Calculated properties

Within a mean-field microkinetic model on rev-vdW-DF2 (worse than guessing on published processes), thermal ALD of Cu on Cu(111) from Cu(P(CH3)3)Cp, then CH3CH2I, then H2 (doses: 10 Pa for 2 s then 100 Pa for 10 s then 100 Pa for 10 s, with 5 s purges) (remark: this model missed its lab check; the precursor already loosens a ligand as it lands; the model has no sink for the precursor's carbon, so any that stays limits growth; self-limited growth) is found to have a net Cu loading per cycle at T = 100 °C of 0.47 atoms/nm², a net Cu loading per cycle at T = 200 °C of 3.2 atoms/nm², a net Cu loading per cycle at T = 300 °C of 3.2 atoms/nm² and a net Cu loading per cycle at T = 400 °C of 4.3 atoms/nm².